Computed values

Crystal & Space group & System & Theory & Result \\
\hline
V$_{3}$In$_{3}$As$_{8}$ & Pm & - & PBEsol & D(E) averaged from about 0.4 eV below to about 0.4 eV above E$_{F}$ 0.574 states/eV per atom; electron spin polarization in an energy window around E$_{F}$ 3.34 %; maximum site-projected spin moment 0.480 μ_B \\
ReTi$_{3}$S$_{5}$Se$_{3}$ & P3m1 & - & PBE+D3(BJ) & D(E) averaged from about 0.4 eV below to about 0.4 eV above E$_{F}$ 0.469 states/eV per atom \\
NbWMo2S8 & Pmm2 & - & r2SCAN & D(E) averaged from about 0.4 eV below to about 0.4 eV above E$_{F}$ 0.218 states/eV per atom \\
Lu4CoSn8 & Pmm2 & - & r2SCAN & D(E) averaged from about 0.4 eV below to about 0.4 eV above E$_{F}$ 0.463 states/eV per atom \\
Pb$_{4}$Li$_{9}$ & P6$_{3}$/mmc & - & PBE & D(E) averaged from about 0.4 eV below to about 0.4 eV above E$_{F}$ 0.271 states/eV per atom \\
Ta2W2S5Se3 & Cm & +4.5% biaxial strain in the (100) plane & PBE+D3(BJ) & D(E) averaged from about 0.4 eV below to about 0.4 eV above E$_{F}$ 0.393 states/eV per atom; E(ε) − E(0) 54.98 meV per atom; average in-plane normal stress (+ tensile, − compressive) 9.721 GPa \\
NiCo$_{3}$Si$_{8}$ & R$\bar{3}$m & +1% uniaxial strain along [11-20] & revPBE & D(E) averaged from about 0.4 eV below to about 0.4 eV above E$_{F}$ 0.280 states/eV per atom \\
Cu$_{5}$Nb & R$\bar{3}$c & - & LDA & D(E) averaged from about 0.4 eV below to about 0.4 eV above E$_{F}$ 0.550 states/eV per atom \\